r2SCAN predicts that Ta₄BS₅ (No. 12) has a unscreened plasma energy of free electrons of 2.52 eV, a least unscreened plasma energy over polarisations of 0.79 eV, a lowest plasmon of 1.14 eV, a width of clear window above plasmon of 0.00 eV, a sunlight absorbed by an opaque piece of 57 % and a daylight through a 10 nm film of 26 %.
r2SCAN predicts that Cr₂Ir₃Zn (No. 123) has a unscreened plasma energy of free electrons of 4.38 eV, a least unscreened plasma energy over polarisations of 3.03 eV, a plasmonic quality −ε1/ε2 at 633 nm of 0.22, a sunlight absorbed by an opaque piece of 34 %, a daylight through a 10 nm film of 15 % and a width of hyperbolic range of 0.00 eV.
r2SCAN gives NaSi₂N₃ (No. 36) a nearest neighbours (Si–N) of 1.68 Å and a nearest neighbours (Na–N) of 2.40 Å.
r²SCAN with spin–orbit coupling predicts that VMnCo2 (Fm-3m) has a spin magnetisation of 1.45 T.
r2SCAN gives Sc2MgIr4In (P4/mmm) an interband ε2 (0.5 eV) of 16, an interband ε2 (0.75 eV) of 8.7, an interband ε2 (1 eV) of 19, an interband ε2 (1.25 eV) of 37, an interband ε2 (1.5 eV) of 34 and an interband ε2 (2 eV) of 18.
r²SCAN with spin–orbit coupling gives C8H15FN6O4S (P-1) a valence spin splitting of 0.00 meV, a valence spin splitting coefficient α of 0.00 eV Å, a conduction spin splitting of 0.00 meV and a conduction spin splitting coefficient α of 0.00 eV Å.
r2SCAN predicts that Y₃Al₂Ge₄ (No. 2) has a field gradient Vzz (Al) of 1.14 ×10²¹ V/m², a field gradient's asymmetry (Al) of 0.96, a quadrupole coupling size (Al) of 4.03 MHz and a highest NQR line (Al) of 1.07 MHz.
r²SCAN+U+rVV10 gives lead manganite (No. 13) a resistivity times mean free path along worst axis of 497 ×10⁻¹⁶ Ω m² and a spin polarisation of current of 91 %.
r²SCAN+rVV10 gives C₄H₁₂F₆N₂Si (No. 15) a density of 1.84 g/cm³.
r2SCAN predicts that RaSr₂OsO₆(O₂) (No. 10) has a field gradient Vzz (Ra) of -20.0 ×10²¹ V/m², a field gradient's asymmetry (Ra) of 0.76, a field gradient Vzz (Sr) of 2.61 ×10²¹ V/m², a field gradient's asymmetry (Sr) of 0.63, a quadrupole coupling size (Sr) of 19.2 MHz and a highest NQR line (Sr) of 3.10 MHz.
r2SCAN gives MnNiCu₂ (No. 123) a quadrupole coupling size (Ni) of 5.08 MHz, a highest NQR line (Ni) of 2.54 MHz, a field gradient Vzz (Cu) of 1.54 ×10²¹ V/m², a field gradient's asymmetry (Cu) of 0.07, a quadrupole coupling size (Cu) of 8.21 MHz and a highest NQR line (Cu) of 4.11 MHz.
r2SCAN gives Pd₅Zn₂Al (No. 55) a nearest neighbours (Pd–Al) of 2.49 Å and a nearest neighbours (Pd–Zn) of 2.60 Å.
HSE06 gives BaCoO₂ (No. 152) a calculated band gap of 2.8 eV.
r2SCAN predicts that the 193Ir Mössbauer spectrum of NiIrSn2 (Pmma) has an isomer shift against Ir metal (Ir) of -0.10 mm/s.
r2SCAN gives V3Sb2S6 (P63/mcm) a bulk modulus of 54 GPa.
r2SCAN predicts that Sc2W3O12 (Pbcn) has a mean Bader basin volume (Sc) of 8.4 Å³, a mean Bader basin volume (W) of 12.1 Å³ and a mean Bader basin volume (O) of 18.8 Å³.
r²SCAN+rVV10 gives Y₆IrBi₂ (No. 189) a net magnetic moment of 0.4 μB/atom.
r²SCAN+rVV10 predicts that YBiTe₃ (No. 160) has a hole mass (in the ab plane) of 0.65 m_e and a hole mass (along c) of 0.55 m_e.
r2SCAN predicts that Pt₆CuZn₃ (No. 11) has a states at the Fermi level of 0.54 per eV per atom.
HSE06 predicts that Zr₄BN₃ (No. 221) has a calculated band gap of 0.0 eV.
r²SCAN+rVV10 predicts that Rb₂Tl₃InCl₆ (No. 12) has a nearest neighbours (In–Cl) of 3.16 Å, a nearest neighbours (Tl–Cl) of 3.17 Å and a nearest neighbours (Rb–Cl) of 3.22 Å.
r2SCAN predicts that LaMg₃Zn₃ (No. 176) has a states at the Fermi level of 0.56 per eV per atom.
r2SCAN gives K₂Li₂CdF₆ (No. 12) an electron mass (at 9° from c) of 0.60 m_e, an electron mass (along b) of 0.66 m_e and an electron mass (at 9° from the normal to the bc plane) of 0.70 m_e.
r2SCAN gives Zr₃NbRu₂ (No. 123) an absorption of a small sphere in water (400 to 700 nm) of 12 μm²/μm³ and an absorption of a small sphere in water (700 to 1350 nm) of 4.2 μm²/μm³.